DFT results

Ba3MgGeN4 (Pnna); phonons at Γ and the response to a field (r²SCAN); static permittivity, as AMSET was given it 22.4; polar phonon's effective energy 37 meV
ZnBe4Se5 (Imm2), temperature: 300, bands: hse06, carriers: holes, doping: 19; phonons at Γ and the response to a field (r²SCAN); static permittivity, as AMSET was given it 8.0; polar phonon's effective energy 51 meV
hexagonal Hg₃AsS₄Cl (P6₃mc), temperature: 300, bands: hse06, carriers: electrons, doping: 19; phonons at Γ and the response to a field (r²SCAN+rVV10); static permittivity, as AMSET was given it 15.4; polar phonon's effective energy 18 meV
tetragonal NaBeN (P4/nmm), temperature: 300, carriers: electrons, doping: 19; phonons at Γ and the response to a field (r²SCAN+rVV10); static permittivity, as AMSET was given it 10.2; polar phonon's effective energy 74 meV
trigonal ZrSeS (P3m1), temperature: 300, bands: hse06, carriers: electrons, doping: 19; phonons at Γ and the response to a field (r²SCAN+rVV10); static permittivity, as AMSET was given it 33.2; polar phonon's effective energy 35 meV
cubic Th₃Sb₄ (I4̄3d), temperature: 600, bands: hse06, carriers: electrons, doping: 19; phonons at Γ and the response to a field (r²SCAN); static permittivity, as AMSET was given it 36.6; polar phonon's effective energy 19 meV
orthorhombic HoSI (Pmmn); phonons at Γ and the response to a field (PBEsol); static permittivity, as AMSET was given it 9.6; polar phonon's effective energy 25 meV
PtGeTe (Pca21), temperature: 600, bands: hse06, carriers: holes, doping: 19; phonons at Γ and the response to a field (r²SCAN+rVV10); static permittivity, as AMSET was given it 30.8; polar phonon's effective energy 24 meV
BaAl2Te4 (I422), temperature: 300, carriers: electrons, doping: 19; phonons at Γ and the response to a field (r²SCAN+rVV10); static permittivity, as AMSET was given it 9.8; polar phonon's effective energy 18 meV
orthorhombic ErTeI (Pmmn), temperature: 300, carriers: holes, doping: 19; phonons at Γ and the response to a field (PBEsol); static permittivity, as AMSET was given it 13.5; polar phonon's effective energy 17 meV
trigonal CaHfBr₆ (P3̄1m); phonons at Γ and the response to a field (r²SCAN+D3); static permittivity, as AMSET was given it 5.5; polar phonon's effective energy 25 meV
tetragonal BeICl (P4₂/nmc), temperature: 300, bands: hse06, carriers: holes, doping: 19; phonons at Γ and the response to a field (r²SCAN+rVV10); static permittivity, as AMSET was given it 4.8; polar phonon's effective energy 58 meV